Computed values

## hexagonal La₂O₃ (space group P-3m1), pair made of substitutional fluorine on the oxygen site and an oxygen monovacancy (FO–VO), charge -2, spin 3/2, on the O site with 6 La at a mean 2.73 Å and the O site with 4 La at a mean 2.39 Å, about Cs symmetry, nucleus: La with 6 O at 2.40 to 3.05 Å, 3.76 Å from the atom with the most spin
r²SCAN on HSE06 geometries results
remark: hardly checked against measurements for such a metal; the ground state is unsure; the orbital term is left out, and may be large; the isotropic part lacks core polarization
isotropic ¹³⁹La hyperfine coupling a: 55.7 MHz
axial ¹³⁹La hyperfine coupling b (A∥ = a + 2b): -2.62 MHz